Crystal  Case  Method  Remark  Core-level Si 2p3/2 binding energy (from the vacuum level of the adsorbate-free surface, calibrated to one measured line) [eV]  Core-level Si 2p3/2 binding-energy shift (relative to the substrate's own line) [eV]
adsorbate-free β-Si3N4(0001)  surface Si atom (bonded to 3 N, and to F of the adsorbate; 0.4 Å below the adsorbate-free surface's top heavy atom) beside intact adsorbed SF6, adsorption density 0.67 nm⁻²  HSE06 ΔSCF on r2SCAN+rVV10 geometries  its lab check passed, but had no case like this; the surface is metastable, as it has a lower form; at best metastable, as a reacted form is lower  107.67  0.86